Compound  Method  d(W-I) to the leaving ligand in the reactant [Å]  Total Wiberg-Mayer bond order to the leaving ligand  Relaxed force constant of the cleaved bond, before cleavage [N/m]  Bader charge of the leaving ligand in the reactant [e]  ΔE_elec for dissociation into unrelaxed fragments [kJ/mol]
gas-phase reaction W(NtBu)2I2 → W(NtBu)2I + I  PBE0-D3(BJ)  2.636  0.86  182  -0.45  368